First-principles data

Within r2SCAN meta-GGA, Cr1 S14 Si2 Y6 [P1] is found to have a bulk elastic modulus of 72 GPa.
Within r2SCAN+U, Bi2 Ge1 Ni1 O6 [R3] is found to have a bulk elastic modulus of 121 GPa.